First-principles data

compound & case & method & remark & electronic reaction energy [eV] & reaction free energy with each gas at 1 bar (200 °C) [eV] & reaction free energy with each gas at 1 bar (300 °C) [eV] & reaction free energy with each gas at 1 bar (400 °C) [eV] \\
\hline
reaction NiCp2(g) → Ni(s) + 5/3 C6H6(g) & - & r²SCAN+rVV10//rev-vdW-DF2 & this method missed its lab check, putting depositions too far uphill & -1.95 & -2.21 & -2.27 & -2.33 \\
the reaction WOF4(g) + 2 H2O(g) → W(s) + 3/2 O2(g) + 4 HF(g) & - & RPBE//rev-vdW-DF2 & this method missed its lab check, putting depositions too far uphill & 9.16 & 7.43 & 7.10 & 6.77 \\
reaction Rh(MeCp)(chd)(g) + 33/4 O2(g) → Rh(s) + C6H6(g) + 6 CO2(g) + 9/2 H2O(g) & chd: 1,3-cyclohexadiene & r²SCAN+rVV10//rev-vdW-DF2 & this method missed its lab check, putting depositions too far uphill & -34.45 & -35.66 & -35.95 & -36.24 \\
reaction Al(C2H5)3(g) + 1/2 [Cu(Me-amd)]2(g) → Cu(s) + Al(Me-amd)(C2H5)2(g) + C2H4(g) + 1/2 H2(g) & Me-amd: N,N'-dimethylacetamidinate & optB88-vdW//rev-vdW-DF2 & this method missed its lab check, putting depositions too far uphill & -1.18 & -1.97 & -2.11 & -2.25 \\